formula; space group; theory; result
Cr4ZnC2P; P-6m2, No. 187; r²SCAN; "plasma frequency 1.69 eV; rms Fermi velocity 1.32 ×10⁵ m/s; resistivity times mean free path 27.5 ×10⁻¹⁶ Ω m²; lowest plasma frequency 0.64 eV; highest plasma frequency 2.02 eV; resistivity times mean free path along best axis 19.2 ×10⁻¹⁶ Ω m²"
Ti4CN2; Cmcm, No. 63; r²SCAN; "colour CIELAB (L*) 78; colour CIELAB (a*) 0.00; colour CIELAB (b*) 7; colour CIELAB (C*) 7"
Mg2Pd8Ga; C2/m, No. 12; r²SCAN; "unscreened plasma energy of free electrons 4.26 eV; least unscreened plasma energy over polarisations 3.35 eV; plasmonic quality −ε1/ε2 at 633 nm 0.40; sunlight absorbed by an opaque piece 36 %; daylight through a 10 nm film 26 %; width of hyperbolic range 0.00 eV"
La2Pt4CuP3; P-4m2; r²SCAN; "colour CIELAB (L*) 73; colour CIELAB (a*) 1; colour CIELAB (b*) 3; colour CIELAB (C*) 3"
C6H24Cl6N3Sb; P-1, No. 2; r2SCAN+rVV10; "mean Bader charge (N) -1.13 e; mean Bader charge (H) 0.21 e; mean Bader charge (Sb) 1.67 e; mean Bader charge (C) 0.14 e; mean Bader charge (Cl) -0.68 e"
LaNi2In2; C2/m; r²SCAN; "electrons per atom (filled shells, La 5d) 2.2; band centre from the Fermi level (filled shells, La 5d) -2.59 eV; electrons per atom (filled shells, La 4f) 0.2; band centre from the Fermi level (filled shells, La 4f) -1.62 eV; electrons per atom (filled shells, Ni 3d) 8.9; band centre from the Fermi level (filled shells, Ni 3d) -1.77 eV"
ZnGeAs2; R3m, No. 160; r²SCAN; "interband ε2 (0.5 eV) 9.0; interband ε2 (0.75 eV) 6.4; interband ε2 (1 eV) 7.8; interband ε2 (1.25 eV) 7.0; interband ε2 (1.5 eV) 7.9; interband ε2 (2 eV) 5.2"
C24H44Cu2O10; P-1, No. 2; r2SCAN+rVV10; "electrons per atom (filled shells, Cu 3d) 9.3; band centre from the valence band top (filled shells, Cu 3d) -1.98 eV; electrons per atom (filled shells, H 1s) 0.6; band centre from the valence band top (filled shells, H 1s) -4.74 eV; electrons per atom (filled shells, C 2p) 2.8; band centre from the valence band top (filled shells, C 2p) -4.91 eV"